formula & space group & system & theory & density of states within about 0.2 eV of the Fermi level [states/eV per atom] \\
\hline
(100)-oriented GaPd2Sb surface & No. 31 & 7.4 Å slab & PBE & 0.445 \\